Computed values

a mean-field microkinetic model on optB88-vdW//rev-vdW-DF2 (worse than guessing on published processes) gives the Ir(hfac)(CO)2/O3/H2 thermal ALD process for Ir on Ir(100) (doses: 10 Pa for 2 s then 100 Pa for 10 s then 100 Pa for 10 s, with 5 s purges, hfac: hexafluoroacetylacetonate) (remark: this model missed its lab check; the model has no sink for the precursor's carbon, so any that stays limits growth; self-limited growth; the cycles swing, perhaps falsely, and their mean is taken) a net growth per cycle of iridium at a deposition temperature of 200 °C of 1.6 atoms/nm².